{"compound": "sodalite-type Al6Ca4O12S", "space_group": "I-43m, cubic", "method": "r2SCAN shifted to the HSE06 gap", "refractive index in the long-wavelength limit": 1.63, "electronic part of the relative permittivity (εel)": 2.66, "refractive index n (λ = 589 nm)": 1.65, "V-number": 39, "optical absorption edge at 1 μm⁻¹ (direct transitions only) [eV]": 4.99, "theoretical absorption onset relative to the band gap [eV]": 0.04}
{"compound": "hexagonal CuSr2LiP2", "space_group": "P-6m2, hexagonal", "method": "r2SCAN shifted to the HSE06 gap", "refractive index in the long-wavelength limit": 2.91, "electronic part of the relative permittivity (εel)": 8.46, "refractive index n (λ = 589 nm)": 3.57, "optical birefringence (λ → ∞)": 0.117, "birefringence (λ = 589 nm)": 0.358, "optical absorption edge at 1 μm⁻¹ (direct transitions only) [eV]": 1.88}
{"compound": "C2H9B3Cl2N4", "space_group": "P-1", "method": "r2SCAN+rVV10 shifted to the HSE06 gap", "refractive index in the long-wavelength limit": 1.64, "electronic part of the relative permittivity (εel)": 2.68, "refractive index n (λ = 589 nm)": 1.66, "optical birefringence (λ → ∞)": 0.065, "birefringence (λ = 589 nm)": 0.067, "V-number": 47}
{"compound": "monoclinic SnZnBi2O6", "space_group": "P2_1/c, monoclinic", "method": "r2SCAN shifted to the HSE06 gap", "refractive index in the long-wavelength limit": 2.35, "electronic part of the relative permittivity (εel)": 5.54, "refractive index n (λ = 589 nm)": 2.45, "optical birefringence (λ → ∞)": 0.040, "birefringence (λ = 589 nm)": 0.043, "V-number": 20}
{"compound": "NiFe2Ti3(PO4)6", "space_group": "P1", "method": "r2SCAN+U shifted to the HSE06 gap", "refractive index in the long-wavelength limit": 1.86, "electronic part of the relative permittivity (εel)": 3.46, "refractive index n (λ = 589 nm)": 1.93, "optical birefringence (λ → ∞)": 0.040, "birefringence (λ = 589 nm)": 0.064, "optical absorption edge at 1 μm⁻¹ (direct transitions only) [eV]": 2.42}
{"compound": "monoclinic Al2GeO6H2", "space_group": "C2/c, monoclinic", "method": "r2SCAN shifted to the HSE06 gap", "refractive index in the long-wavelength limit": 1.68, "electronic part of the relative permittivity (εel)": 2.82, "refractive index n (λ = 589 nm)": 1.69, "optical birefringence (λ → ∞)": 0.029, "birefringence (λ = 589 nm)": 0.029, "V-number": 71}
{"compound": "trigonal Sn2CaS3", "space_group": "P-3m1, trigonal", "method": "r2SCAN shifted to the HSE06 gap", "refractive index in the long-wavelength limit": 3.29, "electronic part of the relative permittivity (εel)": 10.8, "refractive index n (λ = 589 nm)": 4.08, "optical birefringence (λ → ∞)": 0.015, "birefringence (λ = 589 nm)": 0.349, "optical absorption edge at 1 μm⁻¹ (direct transitions only) [eV]": 1.48}
{"compound": "monoclinic Ta2O9S2", "space_group": "P2_1/c, monoclinic", "method": "r2SCAN shifted to the HSE06 gap", "refractive index in the long-wavelength limit": 1.95, "electronic part of the relative permittivity (εel)": 3.80, "refractive index n (λ = 589 nm)": 2.00, "optical birefringence (λ → ∞)": 0.045, "birefringence (λ = 589 nm)": 0.052, "V-number": 24}
{"compound": "monoclinic Fe4ErBaO7", "space_group": "C2, monoclinic", "method": "r2SCAN+U shifted to the HSE06 gap", "refractive index in the long-wavelength limit": 2.14, "electronic part of the relative permittivity (εel)": 4.59, "refractive index n (λ = 589 nm)": 2.67, "optical birefringence (λ → ∞)": 0.282, "birefringence (λ = 589 nm)": 1.506, "optical absorption edge at 1 μm⁻¹ (direct transitions only) [eV]": 2.05}
{"compound": "monoclinic RuCuLaSrO6", "space_group": "Pc, monoclinic", "method": "r2SCAN shifted to the HSE06 gap", "refractive index in the long-wavelength limit": 2.56, "electronic part of the relative permittivity (εel)": 6.57, "refractive index n (λ = 589 nm)": 2.93, "optical birefringence (λ → ∞)": 0.068, "birefringence (λ = 589 nm)": 0.260, "optical absorption edge at 1 μm⁻¹ (direct transitions only) [eV]": 2.42}
{"compound": "rhombohedral magnesium carbodiimide", "space_group": "R-3m, rhombohedral", "method": "r2SCAN shifted to the HSE06 gap", "refractive index in the long-wavelength limit": 1.87, "electronic part of the relative permittivity (εel)": 3.49, "refractive index n (λ = 589 nm)": 1.90, "optical birefringence (λ → ∞)": 0.689, "birefringence (λ = 589 nm)": 0.740, "V-number": 38}
{"compound": "monoclinic Li6Ge2O7", "space_group": "P2_1/c, monoclinic", "method": "r2SCAN shifted to the HSE06 gap", "refractive index in the long-wavelength limit": 1.66, "electronic part of the relative permittivity (εel)": 2.75, "refractive index n (λ = 589 nm)": 1.68, "optical birefringence (λ → ∞)": 0.010, "birefringence (λ = 589 nm)": 0.011, "V-number": 54}
{"compound": "monoclinic SmCN2Cl", "space_group": "P2_1/m, monoclinic", "method": "r2SCAN shifted to the HSE06 gap", "refractive index in the long-wavelength limit": 2.10, "electronic part of the relative permittivity (εel)": 4.39, "refractive index n (λ = 589 nm)": 2.15, "optical birefringence (λ → ∞)": 0.447, "birefringence (λ = 589 nm)": 0.495, "V-number": 29}
{"compound": "tetragonal FrBr2", "space_group": "I4/mmm, tetragonal", "method": "r2SCAN+rVV10 shifted to the HSE06 gap", "refractive index in the long-wavelength limit": 2.11, "electronic part of the relative permittivity (εel)": 4.44, "refractive index n (λ = 589 nm)": 2.54, "optical birefringence (λ → ∞)": 1.151, "birefringence (λ = 589 nm)": 2.027, "optical absorption edge at 1 μm⁻¹ (direct transitions only) [eV]": 2.64}
{"compound": "TeSe2", "space_group": "P1", "method": "r2SCAN+rVV10 shifted to the HSE06 gap", "refractive index in the long-wavelength limit": 3.48, "electronic part of the relative permittivity (εel)": 12.1, "refractive index n (λ = 589 nm)": 4.78, "optical birefringence (λ → ∞)": 0.954, "birefringence (λ = 589 nm)": 1.699, "optical absorption edge at 1 μm⁻¹ (direct transitions only) [eV]": 1.82}
{"compound": "Zn2AuGaTe4", "space_group": "I-42m", "method": "r2SCAN+rVV10 shifted to the HSE06 gap", "refractive index in the long-wavelength limit": 3.08, "electronic part of the relative permittivity (εel)": 9.48, "refractive index n (λ = 589 nm)": 3.64, "optical birefringence (λ → ∞)": 0.036, "birefringence (λ = 589 nm)": 0.088, "optical absorption edge at 1 μm⁻¹ (direct transitions only) [eV]": 1.37}
{"compound": "tetragonal ScSr2O3I", "space_group": "P4/nmm, tetragonal", "method": "r2SCAN+rVV10 shifted to the HSE06 gap", "refractive index in the long-wavelength limit": 1.96, "electronic part of the relative permittivity (εel)": 3.86, "refractive index n (λ = 589 nm)": 2.01, "optical birefringence (λ → ∞)": 0.024, "birefringence (λ = 589 nm)": 0.027, "V-number": 32}
{"compound": "weberite-type NbNd3O7", "space_group": "Pnma, orthorhombic", "method": "r2SCAN shifted to the HSE06 gap", "refractive index in the long-wavelength limit": 2.07, "electronic part of the relative permittivity (εel)": 4.28, "refractive index n (λ = 589 nm)": 2.12, "optical birefringence (λ → ∞)": 0.058, "birefringence (λ = 589 nm)": 0.065, "V-number": 32}
{"compound": "RbInBiH", "space_group": "R3m", "method": "r2SCAN+rVV10 shifted to the HSE06 gap", "refractive index in the long-wavelength limit": 3.32, "electronic part of the relative permittivity (εel)": 11.1, "refractive index n (λ = 589 nm)": 3.20, "optical birefringence (λ → ∞)": 1.225, "birefringence (λ = 589 nm)": 0.668, "optical absorption edge at 1 μm⁻¹ (direct transitions only) [eV]": 0.49}
{"compound": "AgNO3", "space_group": "Pbca", "method": "r2SCAN shifted to the HSE06 gap", "refractive index in the long-wavelength limit": 1.81, "electronic part of the relative permittivity (εel)": 3.29, "refractive index n (λ = 589 nm)": 1.86, "optical birefringence (λ → ∞)": 0.140, "birefringence (λ = 589 nm)": 0.149, "V-number": 26, "experiment": "refractive index 1.729 (at 589 nm)"}
{"compound": "mullite-type Al2Fe2Bi2O9", "method": "r2SCAN+U shifted to the HSE06 gap", "refractive index in the long-wavelength limit": 2.08, "electronic part of the relative permittivity (εel)": 4.32, "refractive index n (λ = 589 nm)": 2.15, "optical birefringence (λ → ∞)": 0.091, "birefringence (λ = 589 nm)": 0.102, "V-number": 22}
{"compound": "tetragonal Ba8P4OF2", "space_group": "I4/mmm, tetragonal", "method": "r2SCAN+rVV10 shifted to the HSE06 gap", "refractive index in the long-wavelength limit": 2.57, "electronic part of the relative permittivity (εel)": 6.62, "refractive index n (λ = 589 nm)": 2.90, "optical birefringence (λ → ∞)": 0.078, "birefringence (λ = 589 nm)": 0.008, "optical absorption edge at 1 μm⁻¹ (direct transitions only) [eV]": 1.44}
{"compound": "cubic Np3Ba4LiO12", "space_group": "Im-3m, cubic", "method": "r2SCAN shifted to the HSE06 gap", "refractive index in the long-wavelength limit": 2.00, "electronic part of the relative permittivity (εel)": 4.01, "refractive index n (λ = 589 nm)": 2.06, "V-number": 18, "optical absorption edge at 1 μm⁻¹ (direct transitions only) [eV]": 3.06, "theoretical absorption onset relative to the band gap [eV]": 0.00}
{"compound": "monoclinic PrPmO4", "space_group": "Cm, monoclinic", "method": "r2SCAN shifted to the HSE06 gap", "refractive index in the long-wavelength limit": 1.96, "electronic part of the relative permittivity (εel)": 3.83, "refractive index n (λ = 589 nm)": 1.99, "optical birefringence (λ → ∞)": 0.102, "birefringence (λ = 589 nm)": 0.109, "V-number": 42}